[DFT-r2SCAN] BaPo (Fm-3m): cell volume per atom = 47 A^3/atom
[DFT-r2SCAN] Zn2ZrY (P4/mmm): cell volume per atom = 20 A^3/atom
[MACE-MPA-0 (machine-learned potential)] Pd4CuO8 (R3m): cell volume per atom = 13 A^3/atom
[DFT-r2SCAN] MoTi3ZrC4 (Cm): cell volume per atom = 12 A^3/atom
[DFT-PBEsol] SnCdYb (P-62m): cell volume per atom = 25 A^3/atom
[DFT-r2SCAN] Cs2MgSnTe4 (I-42m): cell volume per atom = 40 A^3/atom
[HSE06+D3] InSb3SeSTe4 (Pm): cell volume per atom = 30 A^3/atom
[AM05] Cd3Mg2S3Se2 (Imm2): cell volume per atom = 26 A^3/atom
[DFT-HSE06] Cr21V2Nb (C2/m): cell volume per atom = 12 A^3/atom
[DFT-r2SCAN] Co3ReCu2Si3 (Amm2): cell volume per atom = 11 A^3/atom
[DFT-r2SCAN] WNbB (Cmcm): cell volume per atom = 13 A^3/atom
[r2SCAN-L] Au2RhIr3La4 (Cm): cell volume per atom = 24 A^3/atom
[PET-OMat-S (machine-learned potential)] ZnMgS2 (Cm): cell volume per atom = 22 A^3/atom
[SG4] Au3Na2KAs2 (R-3m): cell volume per atom = 23 A^3/atom
[AM05] Cu2CaBaSi2 (P-3m1): cell volume per atom = 22 A^3/atom
[SevenNet-l3i5+D3(BJ) (machine-learned potential)] Ga2AsSb (Pmn21): cell volume per atom = 25 A^3/atom
[DFT-PBEsol] Zr4Ag4Si5Ge3 (I-42m): cell volume per atom = 17 A^3/atom
[DFT-PBEsol] Ni2Ta2GeSi (Pmc21): cell volume per atom = 13 A^3/atom
[DFT-PBEsol] ZnNi2Co (I4/mmm): cell volume per atom = 11 A^3/atom
[DFT-PBEsol] Y2LaMg5 (Fmmm): cell volume per atom = 26 A^3/atom
[DFT-r2SCAN] AgPt5 (P4/mmm): cell volume per atom = 16 A^3/atom
[DFT-PBEsol] GaO (Immm): cell volume per atom = 13 A^3/atom
[MACE-MPA-0 (machine-learned potential)] La3YSi4 (Amm2): cell volume per atom = 25 A^3/atom
[MACE-MPA-0 (machine-learned potential)] Pt4Rh (I4/m): cell volume per atom = 15 A^3/atom